Task: estimate the r2SCAN+U result for Fe1 Mg14 O16 Sr1 [Pmmm, no. 47].
Answer: atomic volume 10.0 Å3/atom

Task: estimate the r2SCAN+U+rVV10 result for Cs2RbMnCl6 [I4/mmm].
Answer: atomic volume 31.9 Å3/atom